First-principles data

With r2SCAN, we obtain for the Mo_Mg defect in wurtzite magnesium telluride in P63mc (1 in 24) an a-axis length of 4.593 Å, a unit cell dimension c of 7.400 Å, an average bond length at the dopant site (4 nearest neighbors) of 2.811 Å and a volume change per atom of -0.027 %.
Calculations on the (010) surface of MgBe2Se3 in Cc (11.5 Å film) with PBEsol yield a γ_surf of 0.53 J/m^2.
With LDA, we obtain for the (11-20) surface of lithium lutetium telluride (LiLuTe2) in P-3m1 (6.3 Å film) a conduction band minimum below the vacuum level of 4.08 eV.
Calculations on the V_Ag⁰ defect in silver copper phosphide (AgCu5P) in P4/mmm (28-atom cell, from the pure elements) with HSE06 (remark: doubtful: it includes the strain energy of another functional's geometry) yield a formation enthalpy of 1.09 eV.
With HSE06, we obtain for the (100) intermetallic WCo2Ni surface in I4/mmm (9.0 Å film) a mean density of states in a window of roughly ±0.2 eV centred on E_F of 0.703 states/eV per atom.
Calculations on the (11-20) K3Cl2I surface in P-3m1 (6.9 Å film) with HSE06 yield a calculated minimum direct band gap of 4.374 eV.
With PET-MAD-S 1.6 (machine-learned potential), we obtain for intermetallic MgTiZn2 in Fm-3m a B_0 of 77 GPa.
With PBEsol, we obtain for calcium magnesium mercury oxide (Ca2MgHg3O6) in C2/m a volume per atom of 15.7 Å^3/atom.
With OFR2, we obtain for the Ta_Pt defect in niobium tin platinum sulfide (NbSnPtS6) in P3m1 (1 in 4) (remark: doubtful: it includes the strain energy of another functional's geometry) a substitution energy of -1.10 eV.
With PBEsol, we obtain for a (010) film of La2C2O (about 9 Å thick (on the ordered crystal's own axes), with N for the outermost C) an average distance from each atom to its closest neighbor of 1.965 Å, a height difference Δz between the highest and lowest atoms of 6.797 Å and a substituent–host NN distance in the slab of 1.239 Å.
With SevenNet-0 (machine-learned potential), we obtain for a neutral Na vacancy (site 1 of 2) in Na2LiTlCl6 in R3 (40-atom cell, from the pure elements) a formation enthalpy of 4.00 eV.
Calculations on the V_O⁰ defect in beta-cristobalite silica in I-42d (24-atom cell) with HSE06@PBE yield a calculated maximum gap around the Fermi energy of 6.877 eV and a calculated energy gap between occupied and unoccupied states of 6.877 eV. In the lab, undoped SiO2 (amorphous) shows a band gap of 8.8 eV (photoconductivity threshold taken as the gap).
With rev-vdW-DF2, we obtain for NaGeF2Br in P21/m a harmonic average of the effective mass of holes over crystal directions of 1.744 m_e.
Calculations on a neutral Pd vacancy (next to 4 Mn and 8 Pd) in MnPd6Al in P4/mmm (32-atom cell, from the pure elements) with r2SCAN yield a formation enthalpy of 1.67 eV.
Calculations on the (001) surface of LaSe2 (lanthanum diselenide) in P21/c (16.8 Å film) with r2SCAN yield a γ_surf of 0.74 J/m^2.
Calculations on the (100) Ba2CrO3F surface in P4/nmm (5.9 Å film) with HSE06 yield a maximum spin magnetic moment on a single atom of 2.510 μ_B.